Calculated properties

[SevenNet-0 (machine-learned potential)] Ge3SiO8 (C2/m), Bi substituting for Ge (site 1 of 2), 1 in 9: substitution energy = 3.9 eV